K2MgTe2 (space group Ibam, no. 72), bands: hse06, direction: fastest, kelvin: 300, field: 100, length: 50, height: 0.22 by ensemble Monte Carlo (on r2SCAN's valleys corrected by HSE06, with an input set by hand) (remark: with an input chosen by hand) → peak electron drift velocity 0.62 10⁷ cm/s, applied field needed to bring electrons to 90% of their highest drift velocity 51 kV/cm, electric field at peak electron drift velocity 69 kV/cm, electron velocity roll-off from the peak field Ep to 2E_p 26 %, electron drift velocity vd at E = 100 kV/cm 0.54 10⁷ cm/s, electron ⟨E⟩ at 100 kV/cm 0.224 eV
CdMgP4Si2 (space group I-4, no. 82), bands: hse06, direction: fastest, kelvin: 300, field: 100, length: 50, height: 0.19 by ensemble Monte Carlo (on r2SCAN's valleys corrected by HSE06, with an input set by hand) (remark: with an input chosen by hand) → peak electron drift velocity 1.18 10⁷ cm/s, applied field needed to bring electrons to 90% of their highest drift velocity 39 kV/cm, electron velocity roll-off from the peak field Ep to 2E_p 11 %, electron drift velocity vd at E = 100 kV/cm 1.11 10⁷ cm/s, electron ⟨E⟩ at 100 kV/cm 0.255 eV, electron v_avg from x = 0 to 50 nm under an applied field of 100 kV/cm 1.48 10⁷ cm/s
Mg4Se5Zn (space group I-4, no. 82), bands: hse06, direction: fastest, kelvin: 300, field: 100, length: 50 by ensemble Monte Carlo (on r2SCAN's valleys corrected by HSE06) → peak electron drift velocity 1.76 10⁷ cm/s, applied field needed to bring electrons to 90% of their highest drift velocity 59 kV/cm, electric field at peak electron drift velocity 77 kV/cm, electron velocity roll-off from the peak field Ep to 2E_p 28 %, electron drift velocity vd at E = 100 kV/cm 1.63 10⁷ cm/s, electron ⟨E⟩ at 100 kV/cm 0.536 eV
La2O7Ti2 (space group Cmc21, no. 36) by ensemble Monte Carlo (on r2SCAN's valleys corrected by HSE06) (remark: with imaginary phonons left out) → peak electron drift velocity 0.87 10⁷ cm/s, applied field needed to bring electrons to 90% of their highest drift velocity 1800 kV/cm, electron mobility parallel to the electric field (Monte Carlo) 15 cm2/V·s, electron ⟨E⟩ at 300 kV/cm 0.048 eV, electron v_avg from x = 0 to 50 nm under an applied field of 300 kV/cm 0.333 10⁷ cm/s, electron drift velocity vd at E = 300 kV/cm 0.34 10⁷ cm/s
BaZn2O3 (space group Cmc21), bands: hse06, direction: fastest, kelvin: 300, field: 100, length: 50 by ensemble Monte Carlo (on r2SCAN's valleys corrected by HSE06) (remark: with imaginary phonons left out) → peak electron drift velocity 1.90 10⁷ cm/s, applied field needed to bring electrons to 90% of their highest drift velocity 290 kV/cm, electric field at peak electron drift velocity 360 kV/cm, electron velocity roll-off from the peak field Ep to 2E_p 33 %, electron drift velocity vd at E = 100 kV/cm 0.84 10⁷ cm/s, electron ⟨E⟩ at 100 kV/cm 0.051 eV
GaAlN2 (space group P3m1), bands: hse06, direction: fastest, kelvin: 300, field: 100, length: 50, height: 2.29 by ensemble Monte Carlo (on r2SCAN's valleys corrected by HSE06, with an input set by hand) (remark: with an input chosen by hand) → peak electron drift velocity 2.95 10⁷ cm/s, applied field needed to bring electrons to 90% of their highest drift velocity 220 kV/cm, electric field at peak electron drift velocity 310 kV/cm, electron velocity roll-off from the peak field Ep to 2E_p 31 %, electron drift velocity vd at E = 100 kV/cm 2.05 10⁷ cm/s, electron ⟨E⟩ at 100 kV/cm 0.084 eV